Simulation summary

When the point defect Pb_Al in Al1 O3 Sc1 in #161 (x_Pb = 25%) is calculated with DFT (PBEsol), the net spin magnetization integrated over the cell is 0.999 μB and the largest local magnetic moment (spin contribution) is 0.222 μB.